With PET-OMat, by classical dynamics, we obtain for Ni4MgSr3Na8F24 (P1) (element: Na, temperature: 800, vacancies: 4) (remark: an upper limit) a log10 of Na's tracer diffusion coefficient (or its upper limit) at 800 K with 4% of its sites empty, in dynamics under a universal potential of -6.57 cm²/s and a log10 of Na's ionic conductivity (or its upper limit) at 800 K with 4% of its sites empty, in dynamics under a universal potential of -1.93 S/cm.